First-principles data

## CuDyOSe (space group P4/nmm)
rMS-RPBEl results
remark: not the ground state
computed electronic band gap: 0.00 eV

## UOS (space group P4/nmm)
hybrid DFT (HSE06) results
remark: doubtful
computed electronic band gap: 0.34 eV